Crystal	Case	Functional	Remark	Result
GeO2 film on the Ge(001) substrate	Ge dangling bond (backed by three Ge) (charge -1; 0.6 Å into the Ge from the interface; nearest its centre are Ge at 0.0 Å, Ge at 2.5 Å and Ge at 2.5 Å) in a stack	PBEsol on HSE06 geometries	atoms' shifts narrowly missed their lab check; one small model of the interface	initial-state O 1s binding energy shift due to the defect, for a single atom 3.7 Å from the defect centre -0.39 eV; defect-induced Ge 2p core-level binding energy shift (initial-state approximation, single atom at 3.8 Å from the defect centre, lower-valued of 2 groups there) -0.25 eV; initial-state Ge 2p core-level shift (CLS) in binding energy due to the defect for a single atom at 3.8 Å from its centre (higher in value of 2 inequivalent sites there) -0.18 eV; defect-induced Ge 2p XPS binding energy shift in the initial-state approximation, averaged over 2 atoms located 4.0 Å from the center of the defect -0.23 eV; initial-state Ge 2p binding energy shift due to the defect, for a single atom 4.2 Å from the defect centre -0.25 eV; defect-induced Ge 2p core-level binding energy shift (initial-state approximation, single atom at 4.3 Å from the defect centre, lower-valued of 2 groups there) -0.25 eV
amorphous ZrO2 on amorphous Al2O3	O vacancy (charge +1; spin moment 1 μB; 0.5 Å into the amorphous Al2O3 from the interface; nearest its centre are Al at 1.8 Å, Zr at 2.0 Å and O at 2.1 Å) in a stack	PBEsol on HSE06 geometries	atoms' shifts narrowly missed their lab check; one small model of the interface	initial-state O 1s binding energy shift due to the defect, for a single atom 3.5 Å from the defect centre 0.01 eV; initial-state Zr 3d binding energy shift due to the defect, for a single atom 3.6 Å from the defect centre 0.12 eV; defect-induced O 1s core-level binding energy shift (initial-state approximation, single atom at 3.6 Å from the defect centre, lower-valued of 2 groups there) -0.01 eV; initial-state O 1s core-level shift (CLS) in binding energy due to the defect for a single atom at 3.6 Å from its centre (higher in value of 2 inequivalent sites there) 0.12 eV